At the r2SCAN+rVV10 level, PuO₂(SO₄) (No. 14) shows a mean atomic volume of 14.9 Å³ per atom. At the DFT (r2SCAN) level, Zr₈Ni₉Sn₈ (No. 216) shows a mean atomic volume of 18.5 Å³ per atom. At the DFT (r2SCAN) level, Pd₁₅Se₂ (No. 115) shows a mean atomic volume of 16.3 Å³ per atom. At the r2SCAN+rVV10 level, K₆MgI₈ (No. 225) shows a mean atomic volume of 44.3 Å³ per atom. At the DFT (r2SCAN) level, Sc₂Ti₂O₇ (No. 227) shows a mean atomic volume of 10.7 Å³ per atom. According to DFT (r2SCAN), InGa₃N₄ (No. 31) has a mean atomic volume of 12.4 Å³ per atom. According to r2SCAN+D4, Sb₁₄Te₃ (No. 164) has a mean atomic volume of 34.9 Å³ per atom. At the PBE0 level, orthorhombic CaHfO3 (Pnma) shows a mean atomic volume of 12.7 Å³ per atom. According to HSE06+D3, CdZnTe₂ (No. 160) has a mean atomic volume of 30.4 Å³ per atom. According to DFT (r2SCAN), Ti₃Hg₂B₄ (No. 164) has a mean atomic volume of 12.2 Å³ per atom. According to r2SCAN+rVV10, Sr₃Cr₄P₄ (No. 139) has a mean atomic volume of 21.7 Å³ per atom. At the DFT (r2SCAN) level, Nb₉B₂N₈ (No. 187) shows a mean atomic volume of 10.6 Å³ per atom.